Calculated properties

When Rh on Os's site at the I2 stacking fault on (0001) in Os [P63/mmc] is calculated with r2SCAN (remark: this method missed its lab check), the change in fault energy per 1% of sites, estimated for a dilute random solid solution is -12.4 mJ/m².